According to r2SCAN, TaIr (space group No. 63) has a K0 of 272 GPa.
At the r2SCAN level, Zn5Ga5SbAs4S5 (space group No. 25) shows a K0 of 71 GPa.
At the r2SCAN level, Na4Al4Ge12Si7 (space group No. 217) shows a K0 of 66 GPa.
According to r2SCAN, ScHf2IrPt2SnBiSb (space group Imm2) has a K0 of 139 GPa.
According to r2SCAN+rVV10, LuSbPo3 (space group No. 62) has a K0 of 25 GPa.
At the r2SCAN level, K8SnSb4 (space group No. 227) shows a K0 of 14 GPa.
According to r2SCAN, Cs2Rb2TiO4 (space group P-1) has a K0 of 28 GPa.
According to r2SCAN, Mg2W3O8 (space group No. 186) has a K0 of 187 GPa.
At the r2SCAN level, PmCu2BS4 (space group No. 40) shows a K0 of 93 GPa.
At the r2SCAN+rVV10 level, Ti2Co2SnTe (space group I-42d) shows a K0 of 153 GPa.
At the r2SCAN level, Li2PdSi (space group No. 131) shows a K0 of 91 GPa.
At the r2SCAN level, BeZr6Cl12 (space group No. 2) shows a K0 of 21 GPa.
At the r2SCAN+rVV10 level, Nb2O3F3 (space group C2/c) shows a K0 of 156 GPa.
According to r2SCAN+rVV10, GaSbO4 (space group P-421m) has a K0 of 220 GPa.
According to PBEsol, Ti9Ge5Si2 (space group No. 121) has a K0 of 142 GPa.
At the r2SCAN+U level, Ca2NbMoO6 (space group P21/c) shows a K0 of 173 GPa.